First-principles data

Compound & Space group & Method & Result \\
\hline
rhombohedral C9H18AgClN6S3 & No. 161 & r²SCAN+rVV10 & cell volume per atom 9.8 Å³ per atom \\
orthorhombic LaPtAuAl5 & No. 44 & r2SCAN & CIELAB lightness L* 81; CIELAB red-green coordinate a* 0.00; color parameter b* -2; chroma (C*ab) 2 \\